formula; space group; case; method; density of states within about 0.2 eV of the Fermi level [states/eV per atom]; spin polarisation near the Fermi level [%]; largest spin moment on one atom [μB]
GdLiAl3; No. 107; on the lattice of GdCuAl3; PBEsol; 0.289; -20.69; 6.844